| crystal | symmetry | system | theory | result | experimental value |
|---|---|---|---|---|---|
| Bi3NbO7 | C2221 | - | HSE06, of the electrons alone, at long wavelengths | birefringence 0.057; refractive index 2.416 | - |
| MoReSi2 | P-6m2 | - | a learned potential, quasi-harmonic to first order, on a structure that the potential relaxed and DFT didn't | mean linear thermal expansion at 300 K by a learned potential 4.8 10⁻⁶/K; mean linear thermal expansion from 300 to 1000 K by a learned potential 5.4 10⁻⁶/K; mean Grüneisen parameter at 300 K by a learned potential 1.31; thermal pressure coefficient at 300 K by a learned potential 3.22 MPa/K; thermal expansion along a at 300 K by a learned potential 3.0 10⁻⁶/K; thermal expansion along b at 300 K by a learned potential 3.0 10⁻⁶/K | - |
| triclinic Cs3(P2O2F10)(PF6) | P-1, no. 2 | - | r2SCANh | volume 16 Å³ per atom | - |
| orthorhombic perovskite BaTiO3 | - | - | DFT (r2SCAN) | calculated band gap 2.7 eV | BaTiO3 (tetragonal, P4mm): band gap 3.26 eV (298 K) |
| rhombohedral Sb2SiTe4 | R-3m, no. 166 | - | HSE06+D3 | density 6.59 g/cm³; energy above competing phases 82 meV/atom | - |
| rhombohedral TiVO2 | R-3m, no. 166 | - | DFT (r2SCAN) | formation energy -2.4 eV per atom | - |
| tetragonal LiCu2TaS4 | P-42m, no. 111 | - | DFT (r2SCAN) | shear modulus 15 GPa; Young's modulus 39 GPa | - |
| rhombohedral Cu2Be3O4 | R-3m, no. 166 | - | r2SCAN+U | bulk modulus 151 GPa | - |
| Ta2O3 | R-3 | - | DFT (r2SCAN) | net magnetic moment 0.0 μB per atom | - |
| trigonal YWMoO6 | P312, no. 149 | - | HSE06, on the structure from r2SCAN, of the electrons alone, at long wavelengths | refractive index 2.348; birefringence 0.519 | - |
| Nb5V2Si | I4/mcm | - | DFT (r2SCAN) | net magnetic moment 0.0 μB per atom | - |
| tetragonal SrCaCo2N2 | P4/mmm, no. 123 | temperature: 300 | DFT (r2SCAN) | share of the heat-carrying phonons' scattering that is by four-phonon collisions at 300 K by the Boltzmann equation in r2SCAN 12.9 %; free path beyond which half of the heat is carried at 300 K by the Boltzmann equation in r2SCAN 31.2 nm | - |
| tetragonal ReOs2Al3Ge2 | P4mm, no. 99 | - | DFT (r2SCAN) | formation energy -0.3 eV per atom | - |
| ZnMn3Al8O16 | P-4m2 | - | r2SCAN+U | formation energy -3.0 eV per atom | - |
| orthorhombic KCuThS3 | Cmcm, no. 63 | - | r2SCAN+rVV10 | bulk modulus 38 GPa | - |
| monoclinic La2ZnSnO6 | P2_1/c, no. 14 | - | hybrid DFT (HSE06) | net magnetic moment 0.0 μB per atom | - |